First-principles data

Formula; Case; Theory; Remark; Result
Cl transfer to the surface (SiH3Cl* → SiH3* + Cl*) on the Si-terminated NiSi2(111) slab with a preadsorbed Ni layer of 15.6 atoms nm⁻²; 1.15 nm² cell; harmonic transition-state theory on r2SCAN+rVV10//rev-vdW-DF2; the same calculation in rev-vdW-DF2 missed its lab check on clean surfaces' barriers; "200 °C forward rate constant, log10(k/s⁻¹) 9.5; 300 °C forward rate constant, log10(k/s⁻¹) 10.1; 400 °C forward rate constant, log10(k/s⁻¹) 10.5; log10 of the site-normalized backward rate constant in s⁻¹ at unit coverages, 300 °C 8.0; log10 of the reactive uptake coefficient per gas-surface collision at T = 300 °C 0.0"
SiHF2* → SiHF* + F* on Co/Si-terminated CoSi2(110); -; harmonic transition-state theory on rev-vdW-DF2; this method missed its lab check on barriers; "200 °C forward rate constant, log10(k/s⁻¹) 6.3; 300 °C forward rate constant, log10(k/s⁻¹) 7.5; 400 °C forward rate constant, log10(k/s⁻¹) 8.3; log10 of the site-normalized backward rate constant in s⁻¹ at unit coverages, 300 °C 10.0"
SiBr2I2* → SiBr2I* + I* elementary reaction on Si-terminated ZrSi2 ((021) facet, axes c < a < b); -; harmonic transition-state theory on optB88-vdW//rev-vdW-DF2; the same calculation in rev-vdW-DF2 missed its lab check on barriers; "200 °C forward rate constant, log10(k/s⁻¹) 12.4; 300 °C forward rate constant, log10(k/s⁻¹) 12.4; 400 °C forward rate constant, log10(k/s⁻¹) 12.4; log10 of the site-normalized backward rate constant in s⁻¹ at unit coverages, 300 °C -2.1; log10 of the reactive uptake coefficient per gas-surface collision at T = 300 °C 0.0"
H-transfer step from adsorbed CH3N(CH)CH2 to the Pt(111) surface, CH3N(CH)CH2* → CH3N(CH)CH* + H*; -; harmonic transition-state theory on r2SCAN+rVV10//rev-vdW-DF2; the same calculation in rev-vdW-DF2 missed its lab check on barriers; "200 °C forward rate constant, log10(k/s⁻¹) 7.0; 300 °C forward rate constant, log10(k/s⁻¹) 8.1; 400 °C forward rate constant, log10(k/s⁻¹) 8.8; log10 of the site-normalized backward rate constant in s⁻¹ at unit coverages, 300 °C 6.1"
reaction Si3H8* + F* → SiH3SiH2SiH2* + HF* on Si-terminated IrSi(011) (axes b < a < c) precovered with 5.1 F per nm²; 1.57 nm² cell; harmonic transition-state theory on RPBE//rev-vdW-DF2; "an adsorbed state may be short-lived; it may split as it lands; the surface itself rearranges; the layer rearranges into a higher form than its reference, and a lower one may exist; the barrier may be too high, as the path starts above the reactants' lowest state; only an estimate, as no saddle converged; further bonds break past the saddle"; "log10 of the forward rate constant in site⁻¹ s⁻¹ at 200 °C and unit coverages -3.0; log10 of the forward rate constant in site⁻¹ s⁻¹ at 300 °C and unit coverages -0.4; log10 of the forward rate constant in site⁻¹ s⁻¹ at 400 °C and unit coverages 1.4"
reaction Ru(EtCp)(dmpd)* → Ru(EtCp)* + dmpd* on Ru(10-15) precovered with 5.9 CO per nm²; 1.69 nm² cell, dmpd: 2,4-dimethylpentadienyl; harmonic transition-state theory on r2SCAN+rVV10//rev-vdW-DF2; "the same calculation in rev-vdW-DF2 missed its lab check on clean surfaces' barriers; the barrier may be too high, as the path starts above the reactants' lowest state; only an estimate, as no saddle converged; may be too fast, as any rise to the separated fragments isn't counted"; "200 °C forward rate constant, log10(k/s⁻¹) 7.1; 300 °C forward rate constant, log10(k/s⁻¹) 8.3; 400 °C forward rate constant, log10(k/s⁻¹) 9.1"
the reaction Ni(iPr-amd)2* → Ni(iPr-amd)* + iPr-amd* on Al/Ni-terminated NiAl(110) precovered with 2.4 CH3 per nm²; 1.64 nm² cell, iPr-amd: N,N'-diisopropylacetamidinate; harmonic transition-state theory on r2SCAN+rVV10//rev-vdW-DF2; "the same calculation in rev-vdW-DF2 missed its lab check on clean surfaces' barriers; only an estimate, as no saddle converged; may be too fast, as any rise to the separated fragments isn't counted"; "200 °C forward rate constant, log10(k/s⁻¹) 8.8; 300 °C forward rate constant, log10(k/s⁻¹) 9.5; 400 °C forward rate constant, log10(k/s⁻¹) 10.1"
reaction HfCp(NH)Cl3* → Hf(HCl)CpNCl2* on Hf/N-terminated HfN(100); -; harmonic transition-state theory on RPBE//rev-vdW-DF2; "probably too high; no saddle, and the path may rise further"; "200 °C forward rate constant, log10(k/s⁻¹) -17.8; 300 °C forward rate constant, log10(k/s⁻¹) -12.2; 400 °C forward rate constant, log10(k/s⁻¹) -8.3"
reaction Ti(CH3CH(CH3)O)* → Ti* + CH3CH(CH3)O* on Si/Ti-terminated Ti5Si3(0001); -; harmonic transition-state theory on r2SCAN+rVV10//rev-vdW-DF2; "the same calculation in rev-vdW-DF2 missed its lab check on barriers; run without spin, with rev-vdW-DF2's change with spin added; the program warned about an electronic state"; "200 °C forward rate constant, log10(k/s⁻¹) 4.8; 300 °C forward rate constant, log10(k/s⁻¹) 6.1; 400 °C forward rate constant, log10(k/s⁻¹) 7.1; log10 of the site-normalized backward rate constant in s⁻¹ at unit coverages, 300 °C 2.0"
decomposition of MoO2Br2* to MoO2Br* + Br* over silicon-terminated tetragonal MoSi2(112) with preadsorbed hydrogen (7.3 atoms/nm²); 1.24 nm² cell; harmonic transition-state theory on rev-vdW-DF2; "this method missed its lab check on clean surfaces' barriers; the surface itself rearranges; the layer rearranges into a higher form than its reference, and a lower one may exist; the saddle has no imaginary mode on a rigid slab; may be too fast, as any rise to the separated fragments isn't counted"; "200 °C forward rate constant, log10(k/s⁻¹) 3.4; 300 °C forward rate constant, log10(k/s⁻¹) 5.0; 400 °C forward rate constant, log10(k/s⁻¹) 6.1"
reaction Rh(CH2CHCH2)(CO)2* + H* → Rh(CO)2* + CH3CHCH2* on Si-terminated MnP-type RhSi(011) (axes b < a < c) precovered with 12.6 H per nm²; 1.58 nm² cell; harmonic transition-state theory on rev-vdW-DF2; "this method missed its lab check on clean surfaces' barriers; the layer rearranges into a higher form than its reference, and a lower one may exist; the barrier may be too low, as DFT didn't follow the whole path; DFT didn't follow the whole path; may be too fast, as any rise to the separated fragments isn't counted"; "log10 of the forward rate constant in site⁻¹ s⁻¹ at 200 °C and unit coverages 2.6; log10 of the forward rate constant in site⁻¹ s⁻¹ at 300 °C and unit coverages 4.5; log10 of the forward rate constant in site⁻¹ s⁻¹ at 400 °C and unit coverages 5.9"
elementary step SiHCl3* → SiHCl2* + Cl* on tetragonal WSi2(112) (Si termination) with CH3 pre-adsorbed at 4.8 per nm²; 1.24 nm² cell; harmonic transition-state theory on rev-vdW-DF2; "this method missed its lab check on clean surfaces' barriers; the barrier may be too high, as the path starts above the reactants' lowest state; the layer rearranges into a higher form than its reference, and a lower one may exist"; "200 °C forward rate constant, log10(k/s⁻¹) -5.9; 300 °C forward rate constant, log10(k/s⁻¹) -2.8; 400 °C forward rate constant, log10(k/s⁻¹) -0.7; log10(reaction probability per collision from the gas) at 300 °C, site blocking by the layer ignored -16.8"
bond scission step CoH(PF3)4* → Co(PF3)4* + H* on the Co/Si-terminated (100) facet of CoSi at an initial coverage of 6.4 Cl* per nm²; 1.56 nm² cell; harmonic transition-state theory on optB88-vdW//rev-vdW-DF2; "the same calculation in rev-vdW-DF2 missed its lab check on clean surfaces' barriers; may be too fast, as any rise to the separated fragments isn't counted"; "200 °C forward rate constant, log10(k/s⁻¹) 0.6; 300 °C forward rate constant, log10(k/s⁻¹) 2.5; 400 °C forward rate constant, log10(k/s⁻¹) 3.8; log10(reaction probability per collision from the gas) at 300 °C, site blocking by the layer ignored -9.3"
reaction Sc(N(CH3)2)2* + H* → Sc(N(CH3)2)* + HN(CH3)2* on Sc/Si-terminated ScSi(010) (axes c < a < b); -; harmonic transition-state theory on r2SCAN+rVV10//rev-vdW-DF2; "the same calculation in rev-vdW-DF2 missed its lab check on barriers; the saddle is only one stage's, and another may be higher; a lower minimum lies just before the saddle; DFT didn't follow the whole path"; "log10 of the forward rate constant in site⁻¹ s⁻¹ at 200 °C and unit coverages -4.0; log10 of the forward rate constant in site⁻¹ s⁻¹ at 300 °C and unit coverages -0.7; log10 of the forward rate constant in site⁻¹ s⁻¹ at 400 °C and unit coverages 1.6"
reaction Zr(MeCp)2* → Zr(cyclo[C(CH2)CHCHCHCH])(MeCp)* + H* on Al-terminated D023-ZrAl3(110); -; harmonic transition-state theory on RPBE//rev-vdW-DF2; -; "200 °C forward rate constant, log10(k/s⁻¹) -0.8; 300 °C forward rate constant, log10(k/s⁻¹) 1.6; 400 °C forward rate constant, log10(k/s⁻¹) 3.2; log10 of the site-normalized backward rate constant in s⁻¹ at unit coverages, 300 °C 6.7"
decomposition of SiHCl* into SiCl* and H* over Si/Ti-terminated TiSi2(131) in the C54 phase (lattice constants ordered a < b < c); -; harmonic transition-state theory on optB88-vdW//rev-vdW-DF2; "the same calculation in rev-vdW-DF2 missed its lab check on barriers; further bonds break past the saddle"; "200 °C forward rate constant, log10(k/s⁻¹) 9.4; 300 °C forward rate constant, log10(k/s⁻¹) 10.1; 400 °C forward rate constant, log10(k/s⁻¹) 10.5; log10 of the site-normalized backward rate constant in s⁻¹ at unit coverages, 300 °C 12.7"
surface reaction Ta(NH3)Br5* → TaBr5* + NH3* on the N termination of ε-phase TaN(10-11); -; harmonic transition-state theory on r2SCAN+rVV10//rev-vdW-DF2; "the same calculation in rev-vdW-DF2 missed its lab check on barriers; the path may rise further; only an estimate, as no saddle converged; a reactant or product has no intact minimum; further bonds break past the saddle"; "200 °C forward rate constant, log10(k/s⁻¹) 11.5; 300 °C forward rate constant, log10(k/s⁻¹) 11.7; 400 °C forward rate constant, log10(k/s⁻¹) 11.9"
reaction Si2H6* + Cl* → SiH3SiH2* + HCl* on Si-terminated NbSi2(10-12) precovered with 9.1 Cl per nm²; 1.53 nm² cell; harmonic transition-state theory on RPBE//rev-vdW-DF2; "the surface itself rearranges; the layer rearranges into a lower form than its reference; an adsorbed state may be short-lived; it may split as it lands; the layer rearranges into a higher form than its reference, and a lower one may exist; the layer has a lower arrangement that the search missed; the barrier may be too high, as the path starts above the reactants' lowest state; the search may have missed a lower arrangement of the layer; may include a further rebuilding of the surface"; "log10 of the forward rate constant in site⁻¹ s⁻¹ at 200 °C and unit coverages -18.4; log10 of the forward rate constant in site⁻¹ s⁻¹ at 300 °C and unit coverages -13.1; log10 of the forward rate constant in site⁻¹ s⁻¹ at 400 °C and unit coverages -9.4"
Al(CH3)3* + CuCl* → Al(CH3)3Cl* + Cu* step on the (001) facet of the η2 phase of CuAl with Al/Cu termination, Miller indices referred to axes b < c < a; -; harmonic transition-state theory on r2SCAN+rVV10//rev-vdW-DF2; "the same calculation in rev-vdW-DF2 missed its lab check on barriers; only an estimate, as no saddle converged; further bonds break past the saddle"; "log10 of the forward rate constant in site⁻¹ s⁻¹ at 200 °C and unit coverages 1.9; log10 of the forward rate constant in site⁻¹ s⁻¹ at 300 °C and unit coverages 3.9; log10 of the forward rate constant in site⁻¹ s⁻¹ at 400 °C and unit coverages 5.3; log10 of the site-normalized backward rate constant in s⁻¹ at unit coverages, 300 °C 10.1"
reaction Al(C2H5)(Cp)* → Al(C2H5)* + (Cp)* on Al/Co-terminated CoAl(110); -; harmonic transition-state theory on rev-vdW-DF2; "this method missed its lab check on barriers; an adsorbate's ring lies on the surface, and has nearly left its metal"; "200 °C forward rate constant, log10(k/s⁻¹) 8.6; 300 °C forward rate constant, log10(k/s⁻¹) 9.5; 400 °C forward rate constant, log10(k/s⁻¹) 10.1"
reaction Ni(CH3CH(CH2)CH3)Cl* → NiCl* + CH3CH(CH2)CH3* on Al-terminated Ni2Al3(10-11); -; harmonic transition-state theory on rev-vdW-DF2; this method missed its lab check on barriers; "200 °C forward rate constant, log10(k/s⁻¹) 10.2; 300 °C forward rate constant, log10(k/s⁻¹) 10.7; 400 °C forward rate constant, log10(k/s⁻¹) 11.0; log10 of the site-normalized backward rate constant in s⁻¹ at unit coverages, 300 °C 7.9"
the reaction Co(CH3N(CH3)CH2CHN(CH3)CH3)Cl2* → CoCl2* + CH3N(CH3)CH2CHN(CH3)CH3* on Co(0001); -; harmonic transition-state theory on optB88-vdW//rev-vdW-DF2; the same calculation in rev-vdW-DF2 missed its lab check on barriers; "200 °C forward rate constant, log10(k/s⁻¹) 11.7; 300 °C forward rate constant, log10(k/s⁻¹) 11.9; 400 °C forward rate constant, log10(k/s⁻¹) 12.0"
surface reaction Ti(CH3)Cl3* → Ti(CH2)Cl3* + H* over Al-terminated Al3Ti(110) with a preadsorbed H density of 17.1 per nm²; 1.4 nm² cell; harmonic transition-state theory on rev-vdW-DF2; "this method missed its lab check on clean surfaces' barriers; the search may have missed a lower arrangement of the layer; a lower path may have been missed; may be too fast, as any rise to the separated fragments isn't counted"; "200 °C forward rate constant, log10(k/s⁻¹) 1.3; 300 °C forward rate constant, log10(k/s⁻¹) 3.2; 400 °C forward rate constant, log10(k/s⁻¹) 4.6"
the reaction Al(C2H5)3* → Al(C2H5)2* + C2H5* on Al/Rh-terminated RhAl(110) precovered with 15.8 Al per nm²; 1.01 nm² cell; harmonic transition-state theory on RPBE//rev-vdW-DF2; "the surface itself rearranges; may be too fast, as any rise to the separated fragments isn't counted"; "200 °C forward rate constant, log10(k/s⁻¹) 13.0; 300 °C forward rate constant, log10(k/s⁻¹) 13.0; 400 °C forward rate constant, log10(k/s⁻¹) 13.0; log10 of the reactive uptake coefficient per gas-surface collision at T = 300 °C -4.7"